Simulation summary

- fcc Ir Σ9 (114)[1$\bar{1}$0] symmetrical tilt grain boundary containing F, 0.8 solute atoms per nm²: RPBE (remark: the same calculation in r2SCAN missed its lab check; a lower structure may exist) lowest segregation energy E$_{seg}$,min with respect to the most stable solute site in bulk Ir (negative if bound) -1.54 eV